Calculated properties

When neutral oxygen at an interstitial site in fcc Cu (periodic cell with 27 atoms) is calculated with PW91, the density of states within about 0.4 eV of the Fermi level is 0.270 states/eV per atom.

We ran vdW-DF2 on a neutral tungsten-on-niobium antisite in W2Nb [I4/mmm] (W-rich limit, 27-atom supercell) (remark: doubtful: it includes the strain energy of another functional's geometry) and found that its formation energy is -0.1 eV.

When Al10Sb5PAs4 [P1] is calculated with BLYP+D3(BJ) (remark: doubtful: it includes the strain energy of another functional's geometry), the energy of mixing from Al5P3As2 and Al5Sb3As2 in the Imm2 structure is 10.71 meV/atom.

We ran WC on the (110) surface of Sc4AlN5 [C2/m] (8.8 Å film) and found that its ionization potential is 3.2 eV.

We ran r2SCAN meta-GGA on a neutral copper-on-chromium antisite in CrCuS2 [R3m] (vs. pure elements, 28 atoms/cell) and found that its formation energy is 2.4 eV.

We ran PBE+D3(BJ) on SnNbSe2S2 [P2/m] and found that its mean distance from S to its 3 nearest neighbours is 2.550 Å and its mean distance from Se to its 3 nearest neighbours is 2.676 Å.

When phosphorus-site selenium in Re2Na2AsP [P4mm] (doped at 1 in 4, biaxially strained by +3% in the (001) plane) is calculated with DFT (PBE), the lattice constant a is 4.085 Å, the lattice constant c is 7.060 Å, the mean distance from the doped site to its 4 nearest neighbours is 2.549 Å and the change in volume per atom is 0.393 %.

When Pd2SrAs2(100) surface [I4/mmm] (8.9-Å-thick slab) is calculated with DFT (PBE), the mean distance to the nearest neighbour is 2.642 Å, the distance between the film's outermost nuclei is 7.094 Å and the shortest distance between two atoms is 2.498 Å.

We ran MACE-MPA-0 (machine-learned potential) on HfMoSi [Pnma] and found that its formation energy is -0.7 eV/atom.

When PdCoFe2 [P4/mmm] is calculated with DFT (PBE), the lattice constant a is 2.744 Å, the lattice constant c is 6.740 Å, the density is 9.063 g/cm³, the mean distance to the nearest neighbour is 2.515 Å and the shortest distance between two atoms is 2.457 Å.

When a free-standing 2D crystal of ZrHf2Se6 [P-31m] (3 monolayers) is calculated with PBE+D3(BJ), the electron affinity is 5.1 eV.

We ran HSE06 hybrid DFT on TaK3O8 [I-42m] and found that its calculated widest gap near the Fermi level is 5.460 eV and its calculated gap between filled and empty levels is 5.460 eV.